Computed values

According to hybrid DFT (HSE06), V_O with added H near the a-HfO2/a-SiO2 interface (model 2) (z = 1.0 Å into amorphous HfO2, with z = 0 at interface 1) (remark: one site in one model; a lower structure may be missing; the passivant doesn't stay bonded at the defect; a nearby site is lower; a lower state of another sort isn't counted; its depth differs with its charge; not checked against measurements) has an E_bind of H (isolated-atom reference, positive = stable against loss of the atom), E_F at the amorphous HfO2 VBM of 5.62 eV and a binding energy with respect to atomic H (positive = exothermic binding) at E_F = E_V + E_g/2 of amorphous HfO2 of 2.84 eV.